Simulation summary

H-covered GaN(0001)-(2×2) surface with N adatoms, neutral C atom on N's site, cell cross-section 1.05 nm² parallel to the surface by HSE06-D3(BJ)//r2SCAN+rVV10 (remark: r2SCAN+rVV10 missed its lab check; the polar slab has an unscreened field) => E_seg (layer 6 → layer 2), negative if favorable -0.84 eV, E_seg, 6th → 4th layer (negative if favorable) -0.06 eV
pristine GaN(10-10) surface with −3.0% strain applied in the surface plane, neutral O atom on N's site, cell cross-section 1.24 nm² parallel to the surface by RPBE//r2SCAN+rVV10 (remark: r2SCAN+rVV10 missed its lab check; includes a rearrangement of the surface; the reference has a trapped carrier, so it depends on that one's depth) => E_seg (layer 6 → layer 2), negative if favorable -0.49 eV
H-covered 4H-SiC(000-1), neutral Ge atom on Si's site, 0.98 nm² cell by HSE06-D3(BJ)//r2SCAN+rVV10 (remark: r2SCAN+rVV10 missed its lab check) => segregation energy from the sixth atomic layer to the second atomic layer (negative if favourable) -0.04 eV, segregation energy from the sixth atomic layer to the fourth atomic layer (negative if favourable) 0.03 eV
clean GaN(0001) with a 2×2 Ga-adatom reconstruction, neutral P atom on N's site, cell cross-section 1.05 nm² parallel to the surface by r2SCAN+rVV10 (remark: this method missed its lab check) => E_seg (layer 6 → layer 2), negative if favorable -1.31 eV
hydrogen-covered (000-1) surface of 4H-SiC, neutral N atom on Si's site, calculated in a cell of 0.98 square nanometers by r2SCAN+rVV10 (remark: this method missed its lab check; includes a rearrangement of the surface; the dopant has lost some of that site's bonds) => segregation energy from the sixth atomic layer to the second atomic layer (negative if favourable) -0.89 eV, segregation energy from the sixth atomic layer to the fourth atomic layer (negative if favourable) -0.09 eV
bare GaAs(111)B surface in its (2×2) phase, neutral In atom on Ga's site, cell cross-section 1.66 nm² parallel to the surface by rev-vdW-DF2//r2SCAN+rVV10 (remark: r2SCAN+rVV10 missed its lab check) => E_seg (layer 6 → layer 2), negative if favorable -0.17 eV, E_seg, 6th → 4th layer (negative if favorable) -0.07 eV
H-covered 4H-SiC(000-1), neutral Sn atom on Si's site, 0.98 nm² cell by r2SCAN+rVV10 (remark: this method missed its lab check) => segregation energy from the sixth atomic layer to the second atomic layer (negative if favourable) -0.18 eV, segregation energy from the sixth atomic layer to the fourth atomic layer (negative if favourable) 0.00 eV
clean InN(0001) with a 2×2 In-adatom reconstruction, neutral O atom on N's site, cell cross-section 1.30 nm² parallel to the surface by HSE06-D3(BJ)//r2SCAN+rVV10 (remark: r2SCAN+rVV10 missed its lab check; the polar slab has an unscreened field) => E_seg (layer 6 → layer 2), negative if favorable -0.97 eV, E_seg, 6th → 4th layer (negative if favorable) -0.19 eV
bare GaAs(111)B surface in its (2×2) phase, neutral Al atom on Ga's site, cell cross-section 1.66 nm² parallel to the surface by rev-vdW-DF2//r2SCAN+rVV10 (remark: r2SCAN+rVV10 missed its lab check) => E_seg (layer 6 → layer 2), negative if favorable 0.02 eV, E_seg, 6th → 4th layer (negative if favorable) 0.00 eV
H-covered Si(110), neutral Te atom on Si's site, 1.25 nm² cell by rev-vdW-DF2//r2SCAN+rVV10 (remark: r2SCAN+rVV10 missed its lab check; includes a rearrangement of the surface) => E_seg (layer 6 → layer 2), negative if favorable -0.22 eV
H-passivated GaN(000-1), neutral Si atom on Ga's site, three out of four top-layer atoms carry H, 1.05 nm² simulation cell by RPBE//r2SCAN+rVV10 (remark: r2SCAN+rVV10 missed its lab check; its electronic state is in doubt; the polar slab has an unscreened field) => E_seg (layer 6 → layer 2), negative if favorable -0.17 eV